C7H13ClN2O in P-1 was studied in r2SCAN+rVV10, where its C 2p orbital occupancy per atom equals 2.9, its carbon 2p band centre (filled states only, valence band top at zero) equals -5.32 eV, its H 1s orbital occupancy per atom equals 0.6, its hydrogen 1s band centre (filled states only, valence band top at zero) equals -5.74 eV, its O 2p orbital occupancy per atom equals 4.5 and its oxygen 2p band centre (filled states only, valence band top at zero) equals -4.57 eV.